Simulation summary

At the HSE06+D3 level, C2NF3 [No. 14] shows an atomic volume of 15.7 A^3/atom.
At the r2SCAN+U level, IrFe2MnO6 [No. 148] shows a formation energy of -1.50 eV per atom.
At the r2SCAN+DMFT at 600 K with a fixed double counting level, Ti2CrMg3N6 [No. 13] (double counting: fixed, bands: r2scan, kelvin: 600) shows a share of the density of states projected onto magnetic ions at the poorer gap edge in dynamical mean-field theory (0 if there is no gap or a wide band sets it) of 0.00 %.
According to PBEsol, platinum monoboride [No. 194] has a formation energy of 0.03 eV per atom.
According to r2SCAN+rVV10, Fe2MgSe4 [No. 16] has a maximum atomic magnetic moment μ_max of 3.31 Bohr magnetons and a net magnetization of 0.00 T.
At the r2SCAN+rVV10 level, Ge3S5 [No. 4] shows a net magnetic moment μ of 0.00 μ_B/atom.
At the r2SCAN with spin-orbit coupling level, SrAs3 [C2/m] shows an E_inv (r2SCAN, negative for inverted bands) of -0.44 eV.
At the r²SCAN level, WCrCoCaSe6 [No. 2] shows a maximum atomic magnetic moment μ_max of 2.80 Bohr magnetons, a net magnetization of 0.00 T and an energy of the lowest non-ferromagnetic order relative to the ferromagnetic state of -7 meV per magnetic atom.
According to r²SCAN, the (20-1) face of Nb5Sr4O15 [No. 12] has an E_vac − EF of 3.16 eV.
According to r²SCAN, the (120) face of RuTa2Si [No. 86] has a surface energy per unit area of 2.52 J/m^2.
According to r2SCAN+U, Al2MnCaO6 [No. 151] has a calculated Eg (direct) of 3.48 eV.
According to r²SCAN, Al2Fe6NbSc3 [No. 156] has a net magnetic moment μ of 0.01 μ_B/atom.
According to r²SCAN, V3Se4 [P63/m] has a theoretical density of 5.19 g/cm³, an energy above the convex hull of competing phases of 51 meV per atom, a cohesive energy (E_coh) of 4.44 eV per atom and a DOS at the Fermi level of 0.23 per eV per atom.
According to r²SCAN, the (112) surface of MnIrAl [P4/mmm] has a surface energy per unit area of 2.00 J/m^2.
According to r²SCAN, Ga6Mn2P [No. 17] has a maximum atomic magnetic moment μ_max of 3.40 Bohr magnetons, a net magnetization of 0.00 T, an absolute value of the spin polarization at EF of 0.00 % and an energy of the lowest non-ferromagnetic order relative to the ferromagnetic state of -83 meV per magnetic atom.
According to r2SCAN+rVV10, NbAlInSe5 [No. 1] has a theoretical density of 5.15 g/cm³, an energy above the convex hull of competing phases of 21 meV per atom, a cohesive energy (E_coh) of 4.22 eV per atom and a DOS at the Fermi level of 0.12 per eV per atom.
According to r2SCAN+rVV10, Ga3S7 [No. 7] has a formation energy of -0.58 eV per atom.
At the r2SCAN+rVV10 level, Cu2Bi2O5 [No. 60] shows a net magnetic moment μ of 0.00 μ_B/atom.
At the r²SCAN level, BiGa6 [No. 166] shows a theoretical density of 5.81 g/cm³, a cohesive energy (E_coh) of 2.74 eV per atom and a DOS at the Fermi level of 0.024 per eV per atom.
According to r2SCAN+rVV10, MgMnTa2Se6 [P1] has an atomic volume of 21.9 A^3/atom.
According to r²SCAN, VCu2O5 [No. 2] has a net magnetic moment μ of 0.00 μ_B/atom.
According to r²SCAN, AlNiGe [No. 129] (spin-unpolarized) has a theoretical density of 5.90 g/cm³, a cohesive energy (E_coh) of 4.39 eV per atom and a DOS at the Fermi level of 0.359 per eV per atom.
According to r²SCAN, the (510) face of Co7Ge3 [No. 12] has a surface energy per unit area of 1.40 J/m^2.
According to r2SCAN+U, NbCr2O6 [No. 136] has a net magnetic moment μ of 0.56 μ_B/atom.
At the r2SCAN+U level, Sc3FeO6 [No. 73] shows a formation energy of -3.35 eV per atom.
According to r²SCAN, MoSnBaO6 [No. 2] (spin-unpolarized) has an atomic volume of 14.9 A^3/atom.
At the r2SCAN+U level, FeCuLa2O6 [No. 31] shows an atomic volume of 11.9 A^3/atom.
At the r2SCAN+rVV10 level, Al2Zn2PN5 [No. 1] shows a theoretical density of 4.58 g/cm³, an energy above the convex hull of competing phases of -19 meV per atom and a cohesive energy (E_coh) of 4.89 eV per atom.
According to r2SCAN+U, infinite-layer CuSrO2 has a resultant moment per magnetic site with spin orientations relaxed of 0.00 Bohr magnetons.
At the r²SCAN level, Ag2AuF6 [P42/m] shows a formation energy of -1.19 eV per atom.
At the r2SCAN+rVV10 level, the (120) surface of Ti2MnNiSi2 [Pmn21] shows an E_vac − EF of 4.65 eV.
At the r2SCAN+U+rVV10 level, VCoCuO4 [No. 63] (remark: the magnetic order is undecided) shows a maximum atomic magnetic moment μ_max of 2.60 Bohr magnetons, a net magnetization of 0.46 T and an energy of the lowest non-ferromagnetic order relative to the ferromagnetic state of 0.0 meV per magnetic atom.